Task: estimate the GW (G0W0@HSE06) result for PbTi3O7 in P2_1/m, #11.
Answer: threshold energy for strong absorption (10 per micrometer) 5.017 eV, spectral reflectance at 589 nm 15.37 %, refractive index at a wavelength of 589 nm 2.290, optical extinction coefficient at a wavelength of 589 nm 0.000, refractive index at a wavelength of 193 nm 2.746 and optical extinction coefficient at a wavelength of 193 nm 1.544

Task: estimate the TPSS result for RbAlSe2 in C2/c, #15.
Answer: threshold energy for strong absorption (10 per micrometer) 4.052 eV, spectral reflectance at 589 nm 13.37 %, refractive index at a wavelength of 589 nm 2.153, optical extinction coefficient at a wavelength of 589 nm 0.000, refractive index at a wavelength of 193 nm 2.163 and optical extinction coefficient at a wavelength of 193 nm 1.694

Task: estimate the HSEsol result for AgZnGaS3 in P1, #1.
Answer: threshold energy for strong absorption (10 per micrometer) 3.708 eV, spectral reflectance at 589 nm 19.67 %, refractive index at a wavelength of 589 nm 2.591, optical extinction coefficient at a wavelength of 589 nm 0.070, refractive index at a wavelength of 193 nm 2.611 and optical extinction coefficient at a wavelength of 193 nm 1.455

Task: estimate the r²SCAN result for Mg4SeO3 in Pm-3m, #221.
Answer: threshold energy for strong absorption (10 per micrometer) 5.191 eV, spectral reflectance at 589 nm 11.05 %, refractive index at a wavelength of 589 nm 1.996, optical extinction coefficient at a wavelength of 589 nm 0.000, refractive index at a wavelength of 193 nm 2.815 and optical extinction coefficient at a wavelength of 193 nm 0.724

Q: What does RS-DDH give for Te3SeO8 in Pm?
A: The threshold energy for strong absorption (10 per micrometer) is 5.407 eV, the spectral reflectance at 589 nm is 12.37 %, the refractive index at a wavelength of 589 nm is 2.085, the optical extinction coefficient at a wavelength of 589 nm is 0.000, the refractive index at a wavelength of 193 nm is 2.906 and the optical extinction coefficient at a wavelength of 193 nm is 1.024.

Task: estimate the r²SCAN+D3(BJ) result for Ta2Nb2SeS11 in Pm.
Answer: threshold energy for strong absorption (10 per micrometer) 1.343 eV, spectral reflectance at 589 nm 42.27 %, refractive index at a wavelength of 589 nm 4.406, optical extinction coefficient at a wavelength of 589 nm 1.141, refractive index at a wavelength of 193 nm 1.760 and optical extinction coefficient at a wavelength of 193 nm 2.258

Task: estimate the sX-LDA result for In5P3S3 in Pmm2.
Answer: threshold energy for strong absorption (10 per micrometer) 2.790 eV, spectral reflectance at 589 nm 25.62 %, refractive index at a wavelength of 589 nm 3.031, optical extinction coefficient at a wavelength of 589 nm 0.227, refractive index at a wavelength of 193 nm 1.851 and optical extinction coefficient at a wavelength of 193 nm 2.091

Q: What does HSE12 give for Cs2Sr4BiSbO10 in C2/m, #12?
A: The threshold energy for strong absorption (10 per micrometer) is 4.463 eV, the spectral reflectance at 589 nm is 9.461 %, the refractive index at a wavelength of 589 nm is 1.889, the optical extinction coefficient at a wavelength of 589 nm is 0.000, the refractive index at a wavelength of 193 nm is 2.182 and the optical extinction coefficient at a wavelength of 193 nm is 0.154.

Q: What does HSE06 give for Na2TiF6 in P-31m, #162?
A: The threshold energy for strong absorption (10 per micrometer) is 7.197 eV, the spectral reflectance at 589 nm is 3.274 %, the refractive index at a wavelength of 589 nm is 1.442, the optical extinction coefficient at a wavelength of 589 nm is 0.000, the refractive index at a wavelength of 193 nm is 1.683 and the optical extinction coefficient at a wavelength of 193 nm is 0.000.
In experiments on Na2TiF6 (P321), the refractive index is 1.419 (at 589 nm, middle principal value).

Q: What does PBEsol give for BaSrCuSb in F-43m, #216?
A: The threshold energy for strong absorption (10 per micrometer) is 0.562 eV, the spectral reflectance at 589 nm is 49.48 %, the refractive index at a wavelength of 589 nm is 3.576, the optical extinction coefficient at a wavelength of 589 nm is 2.716, the refractive index at a wavelength of 193 nm is 0.753 and the optical extinction coefficient at a wavelength of 193 nm is 1.585.

Task: estimate the r²SCAN result for antifluorite Mg2Si.
Answer: threshold energy for strong absorption (10 per micrometer) 2.409 eV, spectral reflectance at 589 nm 43.88 %, refractive index at a wavelength of 589 nm 4.925, optical extinction coefficient at a wavelength of 589 nm 0.030 and optical extinction coefficient at a wavelength of 193 nm 2.194
In experiments on it, the refractive index is 4 (at 550 nm, approximate value).

Task: estimate the r²SCAN result for Cs3RbRhO4 in Cm.
Answer: threshold energy for strong absorption (10 per micrometer) 1.958 eV, spectral reflectance at 589 nm 23.80 %, refractive index at a wavelength of 589 nm 2.662, optical extinction coefficient at a wavelength of 589 nm 0.751, refractive index at a wavelength of 193 nm 1.715 and optical extinction coefficient at a wavelength of 193 nm 0.993

Q: What does PBEsol give for ordered Mg0.8Zn0.2S0.2Te0.2Se0.6 in P1, #1?
A: The threshold energy for strong absorption (10 per micrometer) is 3.469 eV, the spectral reflectance at 589 nm is 20.59 %, the refractive index at a wavelength of 589 nm is 2.662, the optical extinction coefficient at a wavelength of 589 nm is 0.003, the refractive index at a wavelength of 193 nm is 2.088 and the optical extinction coefficient at a wavelength of 193 nm is 1.912.

Q: What does PBEsol give for orthorhombic CaZrO3 in Pnma, #62?
A: The threshold energy for strong absorption (10 per micrometer) is 4.406 eV, the spectral reflectance at 589 nm is 15.03 %, the refractive index at a wavelength of 589 nm is 2.266, the optical extinction coefficient at a wavelength of 589 nm is 0.000, the refractive index at a wavelength of 193 nm is 2.121 and the optical extinction coefficient at a wavelength of 193 nm is 1.581.
Measurements on it find a refractive index of 2.05 (orthorhombic perovskite, at 589 nm, least principal value).

Q: What does PBEsol give for Zn6Te5Se in I222, #23?
A: The threshold energy for strong absorption (10 per micrometer) is 2.167 eV, the spectral reflectance at 589 nm is 41.90 %, the refractive index at a wavelength of 589 nm is 4.636, the optical extinction coefficient at a wavelength of 589 nm is 0.392, the refractive index at a wavelength of 193 nm is 1.105 and the optical extinction coefficient at a wavelength of 193 nm is 2.313.

Q: What does PBEsol give for Sb4SiS8 in F-43m, #216?
A: The threshold energy for strong absorption (10 per micrometer) is 1.806 eV, the spectral reflectance at 589 nm is 38.90 %, the refractive index at a wavelength of 589 nm is 4.195, the optical extinction coefficient at a wavelength of 589 nm is 0.689, the refractive index at a wavelength of 193 nm is 1.313 and the optical extinction coefficient at a wavelength of 193 nm is 1.806.